DFT results

* Nb3Si [I-4], r2SCAN-optimized geometry: HSE06 + Boltzmann transport with a constant relaxation time (remark: the same calculation in r2SCAN missed its lab check on Hall coefficients for a constant mean free path; a component's sign depends on the scattering that is assumed) ordinary weak-field Hall coefficient at 295 K (negative if electron-like) (field along a) -15.4 ×10⁻¹⁰ m³/C, ordinary weak-field Hall coefficient at 295 K (negative if electron-like) (field along c) 10.9 ×10⁻¹⁰ m³/C, ordinary weak-field Hall coefficient at 295 K (negative if electron-like) (averaged over directions) -6.67 ×10⁻¹⁰ m³/C